Calculated properties

Within PBE+D3(BJ), Hg2PI [R3m] (+2.4% uniaxial strain along [11-20]) is found to have a strain energy per atom of 1.761 meV atom⁻¹ and a uniaxial stress σ (positive in tension) of 0.870 GPa.

CuPt-ordered In0.5Ga0.5Sb (-2.4% strain applied along the [0001] axis) was studied in PBE, where its strain energy per atom equals 4.247 meV atom⁻¹ and its uniaxial stress σ (positive in tension) equals -1.683 GPa.

rhombohedral InGaZnO4 [R3m] ((0001) biaxial strain, ε = -2.4%) was studied in PBEsol, where its strain energy per atom equals 12.72 meV atom⁻¹ and its average in-plane normal stress (+ tensile, − compressive) equals -7.371 GPa.

A 2D form of ScSbSeSTe (+2% in-plane biaxial strain) was studied in PET-OMAD-S (machine-learned potential), where its strain energy per atom equals 5.768 meV atom⁻¹ and its avg. in-plane σ_2D (tension > 0) equals 1.641 N/m.

Within MACE-MPA-0 (machine-learned potential), monoclinic ordered Na0.5Li0.5VSe2 [P2/m] (-0.75% strain applied along the [001] axis) is found to have a strain energy per atom of 0.167 meV atom⁻¹ and a uniaxial stress σ (positive in tension) of -0.353 GPa.

zinc blende InP [F-43m] (+0.8% strain applied along the [001] axis) was studied in PBE+D3(BJ), where its strain energy per atom equals 0.279 meV atom⁻¹ and its uniaxial stress σ (positive in tension) equals 0.446 GPa.

Within r²SCAN, SnPbSeTe [P4/mmm] (+3% uniaxial strain along [001]) is found to have a strain energy per atom of 9.144 meV atom⁻¹ and a uniaxial stress σ (positive in tension) of 2.969 GPa.

Within PBE+D3(BJ), monoclinic CuAlCl4 [P2/m] (+1.2% strain applied along the [100] axis) is found to have a strain energy per atom of 0.103 meV atom⁻¹ and a uniaxial stress σ (positive in tension) of 0.288 GPa.

Within rev-vdW-DF2, orthorhombic Pb2InVO6 [Pmm2] ((001) biaxial strain, ε = +2%) is found to have a strain energy per atom of 4.987 meV atom⁻¹ and an average in-plane normal stress (+ tensile, − compressive) of 2.668 GPa.

Within GFN1-xTB (tight binding), WC-type VN (+1% strain applied along the [1-100] axis) is found to have a strain energy per atom of 0.967 meV atom⁻¹ and a uniaxial stress σ (positive in tension) of 2.809 GPa.

rhombohedral ordered In0.75Al0.25N [R3m] ((0001) biaxial strain, ε = +0.8%) was studied in GFN1-xTB (tight binding), where its strain energy per atom equals 0.905 meV atom⁻¹ and its average in-plane normal stress (+ tensile, − compressive) equals 1.107 GPa.

Within PET-OMat-S+D3(BJ) (machine-learned potential), W2S3Te [Pmc21] (-2.4% uniaxial strain along [100]) is found to have a strain energy per atom of 6.964 meV atom⁻¹ and a uniaxial stress σ (positive in tension) of -4.834 GPa.

trigonal ordered In0.5Ga0.5S0.25Se0.75 [P3m1] ((0001) biaxial strain, ε = +4.5%) was studied in PBE+D3(BJ), where its strain energy per atom equals 26.31 meV atom⁻¹ and its average in-plane normal stress (+ tensile, − compressive) equals 3.343 GPa.

stannite Cu2CdSnS4 [I-42m] ((001) biaxial strain, ε = -2.4%) was studied in PBE+D3, where its strain energy per atom equals 5.657 meV atom⁻¹ and its average in-plane normal stress (+ tensile, − compressive) equals -1.827 GPa.

Hf2TiSiO8 [Cmm2] (-1% biaxial strain in the (100) plane) was studied in PET-OMat-S (machine-learned potential), where its strain energy per atom equals 4.053 meV atom⁻¹ and its average in-plane normal stress (+ tensile, − compressive) equals -6.098 GPa.

Within PET-OMat-S (machine-learned potential), beta-NiAl (+1.6% (111) biaxial strain, out-of-plane dimension fixed) is found to have a strain energy per atom of 7.202 meV atom⁻¹ and an average in-plane normal stress (+ tensile, − compressive) of 5.779 GPa.